Calculated properties

crystal	symmetry	functional	r2SCAN electronic dielectric constant	experiment
Ca4ZnO5	I4, tetragonal	r²SCAN	3.78	-
Sn3WO6	C2/c, monoclinic	r²SCAN	5.32	-
CsLaZnTe3	Cmcm	r²SCAN	5.84	-
ZnSnAsP	I212121, orthorhombic	r²SCAN	11.81	-
CaSiO3-walstromite	-	r²SCAN	2.80	-
Sr3Nb6O11	P-3m1, trigonal	r²SCAN	6.82	-
Sr3Sc2Ge3O12	Ia-3d	r²SCAN	3.53	-
ordered CdTe0.25Se0.75	P-43m, cubic	r²SCAN	6.86	-
Si3As4	P-43m, cubic	r²SCAN	13.40	-
Cu2ZnSiSeS3	Pc, monoclinic	r²SCAN	7.08	-
SmInS3	Pmc21, orthorhombic	r²SCAN	7.14	-
WZ InP	-	r²SCAN	9.36	InP (zincblende, F-43m): electronic permittivity = 9.61 (from oscillator fit, infrared reflectance)
Ca3MoN4	Pmn21	r²SCAN	4.97	-
Mg2AlAsN4	Pmn21, orthorhombic	r²SCAN	4.35	-
rutile MgF2	P42/mnm	r²SCAN	1.95	electronic permittivity = 1.9 (rutile)
double perovskite Sr2CaTeO6	-	r²SCAN	3.44	-
Ba3La4O9	R3, rhombohedral	r²SCAN	3.96	-
Hf3GeO8	I-42m	r²SCAN	4.52	-
Lu2WO6	P2/c, monoclinic	r²SCAN	4.66	-
AgCuAl2O4	P-6m2, hexagonal	r²SCAN	5.30	-
YInSe3	R3m, rhombohedral	r²SCAN	6.93	-
Al4SnO7	Pmn21	r²SCAN	3.04	-
Ga2SiTe	I-42d, tetragonal	r²SCAN	12.23	-
SrCaLaBiO6	Pc	r²SCAN	4.16	-